1. IrTiHf2O8 (space group Cmm2): SevenNet-0 (machine-learned potential) lowest optical-branch frequency at the BZ center (negative for an imaginary mode) 89.07 cm-1
2. Cd4As3P5 (space group P1): HSEsol calculated Eg 1.90 eV
3. hexagonal magnesium diboride, substitutional Bi impurity at the Mg site, sublattice concentration 1/8: r2SCAN substitution energy 3.94 eV
4. VMn2Al5 (space group I4/mmm): BEEF-vdW (remark: doubtful: it includes the strain energy of another functional's geometry) formation energy -0.28 eV/atom
5. Zn2Au2Ba3P4 (space group P-3m1), substitutional Hg impurity at the Zn site, sublattice concentration 1/8: HSE06 average DOS within approximately ±0.4 eV of the Fermi level 0.097 states/eV per atom
6. ZnCaGe (space group P-62m), (10-10) facet, 6.0 Å slab: HISS (remark: doubtful: it includes the strain energy of another functional's geometry) surface energy γ 1.22 J/m²
7. Rh5AgIn4 (space group P4/mmm): SG4 average DOS within approximately ±0.2 eV of the Fermi level 0.384 states/eV per atom
8. FeTiP (space group P-62m), substitutional Se impurity at the P site (next to 3 Fe and 6 Ti), sublattice concentration 1/9: PET-OMat-S (machine-learned potential) substitution energy 1.54 eV
9. In6Pd (space group P4/mmm), neutral antisite Pd on the In sublattice (site 3 of 3), calculated in a cell of 28 atoms: r2SCAN average DOS within approximately ±0.4 eV of the Fermi level 0.401 states/eV per atom
10. Zn4Cu2Mg (space group R-3m), (0001) facet, 18.5 Å slab: SevenNet-0 (machine-learned potential) surface energy γ 1.02 J/m²
11. RuZrSi (space group Cc), neutral Si vacancy (next to 3 Ru and 6 Zr), calculated in a cell of 36 atoms: PBEsol average DOS within approximately ±0.4 eV of the Fermi level 0.513 states/eV per atom
12. RhPdIn2 (space group P4/mmm): MS-PBEl average DOS within approximately ±0.4 eV of the Fermi level 0.439 states/eV per atom
13. AgBa2LiP2 (space group P-6m2), (11-20) facet, 4.4 Å slab: HSE06 surface energy γ 0.59 J/m²
14. Y4SiPTe2 (space group P2/m): r2SCAN-L average DOS within approximately ±0.4 eV of the Fermi level 0.291 states/eV per atom
15. Zn2Mg3 (space group Immm), (100) facet, 4.4 Å slab: HSE06 calculated Eg 0.00 eV
16. AlAu3 (space group Fmmm): r2SCAN V/N 16.7 Å3/atom